With PBEsol on r2SCAN+rVV10 geometries, we obtain for a t-HfO2 (101) slab in vacuum (P42/nmc, 6 cation layers) (indexed on a 3.6 × 3.6 × 5.2 Å cell, 1×2 cell, bare, doped with 2 La for Hf and 1 O vacancy per 89 Å² cell, dopants in the second cation layer) (remark: not checked against measurements; the doped film is only metastable) a solution energy E_sol of La from hexagonal La2O3, with release of monoclinic HfO2 of -0.571 eV per La and a dopant-induced shift in the vacuum-level step ΔE_vac (dopant side minus far side) of -0.10 eV.